Calculated properties

GaAlSb2 (space group P-4m2, no. 115), H replacing Sb, an ordered alloy, in the growth that favours it most, with chemical potentials relative to the elements of -0.71 eV for H and -0.41 eV for Sb
functional: r2SCAN+rVV10 with HSE06 band edges
remark: the defect may not keep this charge in a larger cell; an unsure finite-size correction; not checked against measurements
formation energy E_f of the defect with charge -3 for a Fermi level at the top of the valence band: 6.45 eV

c-BP, K replacing B, in the growth that favours it most, with chemical potentials relative to the elements of -0.59 eV for K and -0.41 eV for B
functional: r2SCAN with HSE06 band edges
remark: not converged with the cell's size; not checked against measurements
formation energy E_f of the defect with charge +2 for a Fermi level at the top of the valence band: 8.69 eV
formation energy E_f of the defect with charge +1 for a Fermi level at the top of the valence band: 8.63 eV
formation energy E_f of the defect with charge 0 for a Fermi level at the top of the valence band: 9.46 eV
formation energy E_f of the defect with charge -1 for a Fermi level at the top of the valence band: 10.63 eV
formation energy E_f of the defect with charge -2 for a Fermi level at the top of the valence band: 12.39 eV
ΔHf (EF = E_VBM + Eg/2): 9.46 eV

alpha-As2Se3, Ba replacing As, on the 4e site with 3 Se neighbours at a mean 2.42 Å, in the growth that favours it most, with chemical potentials relative to the elements of -5.14 eV for Ba and -0.34 eV for As
functional: r2SCAN+rVV10 with HSE06 band edges
remark: not checked against measurements
formation energy E_f of the defect with charge +1 for a Fermi level at the top of the valence band: 0.77 eV
formation energy E_f of the defect with charge 0 for a Fermi level at the top of the valence band: 1.89 eV
formation energy E_f of the defect with charge -1 for a Fermi level at the top of the valence band: 2.45 eV
ΔHf (EF = E_VBM + Eg/2): 1.46 eV

HfO2 (space group P4_2/nmc, no. 137), vanadium replacing Hf, in the growth that favours it most, with chemical potentials relative to the elements of -3.78 eV for V and -7.12 eV for Hf
functional: r2SCAN with HSE06 band edges
remark: not converged with the cell's size; not checked against measurements
formation energy E_f of the defect with charge -3 for a Fermi level at the top of the valence band: 14.03 eV